Simulation summary

formula	system	method	remark	C_Q (e²qQ/h) of ¹⁷O [MHz]
amorphous InGaZnO4 (cooled at 270 K/ps)	O atom (bonded to 2 In, 1 Ga and 1 Zn; 2.61 Å from the defect) at an O vacancy holding two H (charge 0; as two H on metals; the missing O was bonded to 2 Ga and 1 Zn; nearest metals Zn at 1.8 Å, Ga at 2.0 Å, Ga at 2.2 Å, In at 3.6 Å and Zn at 3.7 Å)	LAK on r2SCAN geometries	such values missed their lab check; a learned potential made the glass; includes a lasting rearrangement of the glass	2.42